Calculated properties

Zn4AsPN6 (No. 8) by LDA -> effective mass of electrons 0.29 m_e
Y2SiGeO7 (No. 11) by PBEsol -> effective mass of electrons 0.51 m_e
BeHg3Se2Te2 (Cmm2) by HSE06 -> effective mass of electrons 0.07 m_e
zirconium molybdenum selenide ZrMo2Se8 (No. 164) by rVV10 (remark: doubtful: the gap is so narrow that the bands may be inverted) -> effective mass of electrons 0.62 m_e
PtSn2Se5S (No. 8) by rVV10 (remark: doubtful) -> effective mass of electrons 0.13 m_e
In2GaBSbP3 (Pmm2) by PBEsol (remark: doubtful: the gap is so narrow that the bands may be inverted) -> effective mass of electrons 0.08 m_e
Al2InP2Sb (No. 8) by PBEsol (remark: doubtful) -> effective mass of electrons 0.35 m_e
strontium yttrium copper selenide SrYCuSe3 (No. 63) by r2SCAN+rVV10 -> effective mass of electrons 0.63 m_e
lithium lutetium scandium sulfide Li3Lu2ScS6 (No. 162) by PBEsol -> effective mass of electrons 0.55 m_e
InSbO3 (No. 160) by r2SCAN -> effective mass of electrons 0.47 m_e
francium selenide Fr2Se3 (No. 36) by PBEsol -> effective mass of electrons 0.47 m_e
rubidium potassium lithium phosphide RbKLiP (No. 186) by rVV10 (remark: doubtful: it relaxed to a cell whose proportions differ from the given one's by over 8%) -> effective mass of electrons 0.12 m_e